Simulation summary

When Cu substituting for Ru at the Σ3 (112)[1-10] symmetric tilt grain boundary in CsCl-type RuAl (solute coverage 4.59 atoms/nm²) is calculated with r²SCAN (remark: the solute changed the boundary's structure), the minimum Cu-Al distance is 2.56 Å, the minimum Cu-Ru distance is 2.60 Å, the net atomic charge of the Cu solute from Bader analysis is -0.51 e and the Δδ_n (normal expansion, relative to clean GB) is -0.05 Å.
We ran r²SCAN+rVV10 on a free-standing (111) slab of polar orthorhombic (Pca21) HfO2 with 5 cation layers (biaxially strained by +3%, bare surfaces, polar axis [001]) (remark: not checked against measurements) and found that its d_1,2 (cation layers numbered from the P+ surface) is 2.806 Å, its d_2,3 (cation layers numbered from the P+ surface) is 2.872 Å, its d_3,4 (cation layers numbered from the P+ surface) is 2.844 Å and its d_4,5 (cation layers numbered from the P+ surface) is 2.812 Å.
When Ru(cyclo[CCHCHCHCHCH])(chd) adsorbed on Ru(10-15) (chd: 1,3-cyclohexadiene) is calculated with rev-vdW-DF2, the shortest Ru(adsorbate)–Ru(surface) bond length is 2.54 Å, the minimum bond length from adsorbed-species carbon to surface ruthenium is 2.13 Å, the longest carbon-carbon bond length in the adsorbate is 1.53 Å, the longest intra-adsorbate Ru-C bond length is 2.47 Å, the Ru–H bond distance in the adsorbate is 1.98 Å and the C–H bond distance in the adsorbate is 1.16 Å.
When the gas-phase dissociation HfF4(thf)⁺ (in loosely held pieces) → HfF3(thf) + F⁺ (thf: tetrahydrofuran) is calculated with ωB97M-V//ωB97X-D3(BJ) (remark: not checked against measurements), the dissociation energy D_0 is 14.44 eV.